Simulation summary

r2SCAN+rVV10 gives the reaction Al-O + NH3 → Al-NH2 + H-O of one molecule with one Al-O bond in amorphous HfAl2O5 (at one 1.85 Å bond picked as typical, with the attacked Al bonded to 5 O, and the leaving O to 3 Al at angles of 100° and 131° to the bond) (remark: barely checked against measurements; a learned potential made the glass; other bonds change too; probably about 0.2 eV too low, to judge by coupled cluster on molecules; the search is unsure in glasses with a metal; includes the molecule's move from another atom, where it may react more easily) an energy barrier relative to the most stable pre-reaction complex at the bond of 1.83 eV.
rev-vdW-DF2//r2SCAN+rVV10 gives the reaction Mo(C6H6)2 → Mo(C6H6)* + C6H6* at a full inhibitor layer of butanethiol (bound by BuSH → C4H9* + S* + ½ H2; 2.7 per nm²) on bare W(110) slab (surface cell area 1.48 nm²) (remark: not checked against measurements; from a constrained structure, not a true saddle; the inhibitors move aside, over an unknown barrier) an Ea from the adsorbed state of 2.11 eV.
r2SCAN+rVV10 gives the etch step (*N)2(*NH)Si(NH2) + HF(g) → (*N)2(*NH)SiF + NH3(g) (HF replacing NH2, with a neighbouring group of the surface as the proton's relay) on amorphous Si3N4 with 4.3 NH2 and 4.3 NH per nm² (at the Si that starts bonded to N at 1.71, N at 1.71, N at 1.81 and N at 1.85 Å, whose 1.71 Å bond breaks, 1.16 nm² cell) (remark: this method missed its lab check on barriers; its edge-sharing tetrahedra may be unusually reactive; one patch of a glass that a learned potential made; one site of one small amorphous model; other bonds change too; the surface is metastable, as it has a lower form) an activation barrier (from an intermediate) of 1.38 eV, a relative TS energy (separated reactants = 0) of 0.34 eV and an Ea,rev (from an intermediate) of 1.79 eV.
rev-vdW-DF2//r2SCAN+rVV10 predicts that the reaction Ge-H* + SiCl4 → Ge-SiCl3* + HCl (ligand exchange on a hydrogen-ended surface) on Ge(100)-(2×1), with one H on each dimer atom (1.28 nm² cell) (remark: not checked against measurements) has an activation barrier from the adsorbed state of 1.57 eV, a saddle-point energy relative to the separated reactants of 1.28 eV, a reverse barrier height with respect to the products in their adsorbed state of 1.22 eV and an Ea,overall incl. desorption (largest energy increase from any state to a later one) of 1.57 eV.
RPBE//r2SCAN+rVV10 gives the etch step (*O)2(*SiH)SiH + H2O2(g) → (*O)2SiH(OH) + *SiH(OH) (H2O2 breaking the Si-Si dimer bond; O inserted in two of its back bonds) on Si(100)-(2×1), with one H on each dimer atom (1.18 nm² cell) (remark: r2SCAN+rVV10 missed its lab check on barriers; a lower path may exist; its electronic state is in doubt) an intrinsic activation energy (relative to the adsorbed reactant) of 0.90 eV, a transition-state energy vs. reactants at infinite separation of 1.05 eV, a reverse reaction barrier of 6.11 eV and an overall barrier (largest rise from any state to a later one) of 1.05 eV.
r2SCAN+rVV10 predicts that the etch step (*O)Si(CH3)3 + HCl(g) + H2O(g) → (*O)SiCl(CH3)2 + CH4(g) + H2O(g) (HCl replacing CH3, with H2O as the proton's relay) on α-cristobalite SiO2(101) with 2.4 OSiMe3 and 2.4 OH per nm² (1.63 nm² cell) (remark: this method missed its lab check on barriers; a higher saddle may lie on the way) has an intrinsic activation energy (relative to the adsorbed reactant) of 2.29 eV, a transition-state energy vs. reactants at infinite separation of 1.03 eV and an energy barrier of the back reaction from the adsorbed products of 2.85 eV.
ωB97M-V//r2SCAN+rVV10 with a CCSD(T) cluster correction gives the reaction AsH3(g) + H* → AsH2* + H2(g) (exchange with a surface group; the two bonds swap partners) at a surface Ge atom next to Ge on H-covered Si(001)-2×1 (2.36 nm² cell) (remark: not checked against measurements) an activation barrier from the adsorbed state of 2.27 eV, a saddle-point energy relative to the separated reactants of 2.03 eV, a reverse barrier height with respect to the products in their adsorbed state of 2.58 eV and an Ea,overall incl. desorption (largest energy increase from any state to a later one) of 2.27 eV.
ωB97M-V//r2SCAN+rVV10 predicts that the reaction O-H* + O-Zr(NEtMe)3* → (O)2Zr(NEtMe)2* + HNEtMe (later ligand exchange; following O-H* + Zr(NEtMe)4 → O-Zr(NEtMe)3* + HNEtMe; the grafted Zr is bonded to two O of the surface) on hydroxylated monoclinic ZrO2(-111) surface with a bridging OH density of 4.5 nm⁻² (1.33 nm² supercell) (remark: r2SCAN+rVV10 missed its lab check on barriers) has an activation barrier of 1.36 eV and a reverse barrier height with respect to the products in their adsorbed state of 0.63 eV.
r2SCAN+rVV10 gives the reaction AsH2* → AsH* + H* (decomposition of an adsorbed fragment; the group's H moves to a surface As atom that is three or more bonds from its site, and its As atom bonds to a surface As atom that is three or more bonds from its site) at two bonded surface atoms (Ga-AsH2 and As-H) on otherwise adsorbate-free GaAs(110) surface (1.35 nm² supercell) (remark: this method missed its lab check on barriers; a lower path may exist) an activation barrier of 1.68 eV and an Ea,rev of 0.03 eV.
RPBE//r2SCAN+rVV10 predicts that the etch step *MoF4 + *F → MoF5(g) (the Mo is an adatom, and takes F from the terrace) on Mo(110) with 8.0×10¹⁴ cm⁻² F adsorbed on the terrace (1.12 nm² supercell) (remark: not checked against measurements; a higher saddle may lie on the way) has an activation barrier of 0.47 eV.
rev-vdW-DF2//r2SCAN+rVV10 gives the etch step *RhBr + *Br → RhBr2(g) (the Rh is an adatom, and takes Br from the terrace) on Rh(111) with 1.0×10¹⁴ cm⁻² Br adsorbed on the terrace (0.99 nm² supercell) (remark: not checked against measurements; its electronic state is in doubt; r2SCAN+rVV10's magnetism here may be an artefact; the saddle may be that of another motion) an activation barrier of 0.16 eV and an energy barrier of the back reaction from the adsorbed products of 0.38 eV.
HSE06-D3(BJ)//r2SCAN+rVV10 predicts that the reaction O-H* + MoO2Cl2 → O-MoO2Cl* + HCl (first ligand exchange) on hydroxylated monoclinic HfO2(-111) surface with terminal and bridging OH densities of 2.3 and 2.3 nm⁻², respectively (1.31 nm² supercell) (remark: r2SCAN+rVV10 missed its lab check on barriers; the saddle covers only part of the step) has an activation barrier from the adsorbed state of 0.70 eV, a saddle-point energy relative to the separated reactants of -1.66 eV, an Ea,rev (from an intermediate) of 0.69 eV and an Ea,overall incl. desorption (largest energy increase from any state to a later one) of 0.95 eV.
r2SCAN+rVV10 predicts that the reaction [C5H4N]* + Ru(tmm)(CO)3 → [C5H4N]Ru(tmm)(CO)2* + CO (Ru(tmm)(CO)3 = tricarbonyl(trimethylenemethane)ruthenium) at a full inhibitor layer of pyridine (bound by pyridine → C5H4N* + ½ H2; 4.5 per nm²) on pristine TiN(100) (surface cell area 1.78 nm²) (remark: not checked against measurements; from a constrained structure, not a true saddle; its electronic state is in doubt) has an Ea from the adsorbed state of 6.72 eV.
r2SCAN+rVV10 gives the reaction SiF4(g) → SiF3* + F* (dissociative adsorption; SiF3 goes to the C atom and F to the Si atom) at two bonded surface atoms (bare Si and bare C) on 4H-SiC(11-20) with H on all other sites (1.07 nm² supercell) (remark: this method missed its lab check on barriers) an activation barrier from the adsorbed state of 0.15 eV, a saddle-point energy relative to the separated reactants of -0.22 eV, an Ea,rev of 2.58 eV and an overall energy barrier (largest rise from any state to a later one) of 0.15 eV.
r2SCAN+rVV10 predicts that the reaction [C4H9O3P]H* + MoCl5 → [C4H9O3P]MoCl4* + HCl at a full inhibitor layer of butylphosphonic acid (bound by BuPO3H2 + OH* → PC4H10O3* + H2O; 5.6 per nm²) on Cu2O(100) with 5.6 bridging OH per nm² (a model of copper's native oxide) (1.43 nm² cell) (remark: not checked against measurements; from a constrained structure, not a true saddle; the adsorbed precursor is ionized, so this holds only at about one per cell) has an Ea from the adsorbed state of 4.78 eV.
rev-vdW-DF2//r2SCAN+rVV10 gives the reaction O-[C5H15N2Si]* + MoCl5 → O-MoCl4* + [C5H15N2Si]Cl at a full inhibitor layer of tris(dimethylamino)(methyl)silane (bound by SiMe(NMe2)3 + H* → SiC5H15N2* + C2H7N; 1.8 per nm²) on amorphous Al2O3 surface with an OH density of 7.2 nm⁻² (surface cell area 1.11 nm²) (remark: not checked against measurements; an unconfirmed saddle; one patch of a glass that a learned potential made; the adsorbed precursor is ionized, so this holds only at about one per cell; the slab has a lower form) an Ea from the adsorbed state of 1.33 eV.
PBE0-D3(BJ) on r2SCAN+rVV10 geometries gives the reaction Si-O + NH3 → Si-NH2 + H-O of one molecule with one Si-O bond in amorphous porous organosilicate (SiCOH) with a 2:3 molar ratio of methyl groups to silicon (Si27C18O45H54 structural model) (bond with the minimum transition-state energy among those sampled) (remark: barely checked against measurements; the glass is a bond-switching model; probably about 0.2 eV too low, to judge by coupled cluster on molecules) an energy barrier relative to the most stable pre-reaction complex at the bond of 1.07 eV.
ωB97M-V//r2SCAN+rVV10 gives the reaction AsH3(g) → AsH2* + H* (dissociative adsorption; AsH2 goes to the Al atom and H to the As atom) at two bonded surface atoms (bare Al and bare As) on unpassivated clean AlAs(110) surface (1.36 nm² supercell) (remark: r2SCAN+rVV10 missed its lab check on barriers; a higher saddle may lie on the way) an activation barrier from the adsorbed state of 1.44 eV, a saddle-point energy relative to the separated reactants of 0.61 eV and an Ea,rev of 0.89 eV.
RPBE//r2SCAN+rVV10 predicts that the reaction Cl* + AlMe2* → AlMe2Cl (ligand's removal by a reducing agent's fragment; following AlMe2Cl → AlMe2* + Cl*; the grafted Al is bonded to three Ir of the surface) on uncovered Ir(111) surface (1.02 nm² supercell) (remark: not checked against measurements) has an activation barrier of 0.04 eV, a reverse barrier height with respect to the products in their adsorbed state of 0.28 eV and an Ea,overall incl. desorption (largest energy increase from any state to a later one) of 0.68 eV.
rev-vdW-DF2//r2SCAN+rVV10 predicts that the reaction AlCl3(g) + H* → AlCl2* + HCl(g) (exchange with a surface group; the molecule's Cl atom bonds to the surface group's H atom, and the rest of the molecule stays on the surface) at a surface Ga atom on H-covered GaN(0001) (H on three top atoms in four, 1.05 nm² cell) (remark: not checked against measurements) has an energy barrier measured from an intermediate of 1.19 eV, a saddle-point energy relative to the separated reactants of -0.53 eV, an Ea,rev (from an intermediate) of 0.95 eV and an Ea,overall incl. desorption (largest energy increase from any state to a later one) of 1.77 eV.
r2SCAN+rVV10 predicts that the reaction O-AlCl2* + H2O → O-AlCl(OH)* + HCl (co-reactant's ligand exchange; following O-H* + AlCl3 → O-AlCl2* + HCl; the grafted Al is bonded to one O and one OH of the surface) on amorphous InGaZnO4 surface with an OH density of 6.9 nm⁻² (1.16 nm² supercell) (remark: this method missed its lab check on barriers; a higher saddle may lie on the way; one patch of a glass that a learned potential made; the barrier may be largely the molecule's release from another site) has an activation barrier from the adsorbed state of 0.89 eV, a saddle-point energy relative to the separated reactants of -0.09 eV, a reverse barrier height with respect to the products in their adsorbed state of 0.05 eV and an Ea,overall incl. desorption (largest energy increase from any state to a later one) of 1.38 eV.
rev-vdW-DF2//r2SCAN+rVV10 predicts that the reaction 2 As (top layer) → As2(g) + a dimer vacancy (desorption of a group V dimer) at the two atoms of one dimer (bare As and bare As) on clean Si(001)-(2×1) surface, εxx = εyy = +3.0% (2.51 nm² supercell) (remark: not checked against measurements; no saddle was found) has an Ea from the start of the path of 4.70 eV and an Ea,overall incl. desorption (largest energy increase from any state to a later one) of 4.86 eV.
r2SCAN+rVV10 predicts that the etch step *YF3 + HCl(g) → *YF3-Cl + H (on 1 O) (HCl splitting its H-Cl bond) on fluorinated (111)-oriented slab of bixbyite Y2O3 with 9.3 × 10¹⁴ fluorine atoms per cm² (1.94 nm² supercell) (remark: not checked against measurements; no saddle was found; the surface has many forms, and lower ones may exist) has an ETS − EIS of 0.00 eV.
ωB97M-V//r2SCAN+rVV10 predicts that the reaction CH3* + H* → CH4(g) (recombinative desorption) at the two atoms of one dimer (In-CH3 and P-H) on otherwise clean (2×4)-reconstructed (001) surface of InP with mixed dimers (2.77 nm² supercell) (remark: r2SCAN+rVV10 missed its lab check on barriers) has an activation barrier of 1.84 eV and a reverse barrier height with respect to the products in their adsorbed state of 2.01 eV.